{"compound": "Ti5NiZn4", "space_group": "P4/mmm", "method": "r2SCAN", "Ni magnetic moment [μ_B]": 0.53}
{"compound": "C12H14N2NiO8", "space_group": "P-1", "method": "r2SCAN+rVV10", "Ni magnetic moment [μ_B]": 1.67}
{"compound": "CrCo₇", "space_group": "Fm3̄m", "method": "r2SCAN", "Cr magnetic moment [μ_B]": -2.85}
{"compound": "Na₂U₂ZrS₆", "space_group": "C2/m", "method": "r2SCAN", "U magnetic moment [μ_B]": 2.39, "Zr magnetic moment [μ_B]": 0.25}
{"compound": "NaAg₂ZnF₆", "space_group": "P2₁/c", "method": "r2SCAN", "Ag magnetic moment [μ_B]": 0.32}
{"compound": "V2Ni3Si", "space_group": "P63/mmc", "method": "r2SCAN", "V magnetic moment [μ_B]": 1.28, "Ni magnetic moment [μ_B]": 0.40, "Si magnetic moment [μ_B]": -0.06}
{"compound": "TlCr(SO₄)₂", "space_group": "P3̄", "method": "r2SCAN+U", "Cr magnetic moment [μ_B]": 2.45}
{"compound": "RhPdPt₂", "space_group": "R3̄m", "method": "r2SCAN", "Rh magnetic moment [μ_B]": 1.12, "Pd magnetic moment [μ_B]": 0.36, "Pt magnetic moment [μ_B]": 0.43}
{"compound": "Sc₂CrC₃", "space_group": "Pbam", "method": "r2SCAN", "Cr magnetic moment [μ_B]": 1.04}
{"compound": "CoNiZnGe", "space_group": "F4̄3m", "method": "r2SCAN", "Co magnetic moment [μ_B]": 1.24, "Ni magnetic moment [μ_B]": 0.31}
{"compound": "NbMn₂Ga₅", "space_group": "I4/mmm", "method": "r2SCAN", "Nb magnetic moment [μ_B]": -0.13, "Mn magnetic moment [μ_B]": 3.09}
{"compound": "TiMnCo₂", "space_group": "P4/mmm", "method": "r2SCAN", "Ti magnetic moment [μ_B]": -0.63, "Mn magnetic moment [μ_B]": 3.37, "Co magnetic moment [μ_B]": 1.37}
{"compound": "EuGa₂As₂O₇", "space_group": "R32", "method": "r2SCAN", "Eu magnetic moment [μ_B]": 6.79}
{"compound": "ZrTi₂PtN", "space_group": "P4/mmm", "method": "r2SCAN", "Ti magnetic moment [μ_B]": 0.05}
{"compound": "perovskite SrOsO₃", "space_group": "Pnma", "method": "r2SCAN", "Os magnetic moment [μ_B]": 0.99}
{"compound": "CsCl-type VRu", "method": "r2SCAN", "V magnetic moment [μ_B]": 0.93, "Ru magnetic moment [μ_B]": -0.21}